Simulation summary

rev-vdW-DF2 run on CHOH on Mo(110) with 10.7 preadsorbed CO per nm², in-plane cell area 1.12 nm² (remark: this method missed its lab check on clean surfaces; an adsorbed state may be short-lived) finished: coverage-induced change in adsorption energy from the clean surface (positive if weaker) = 0.77 eV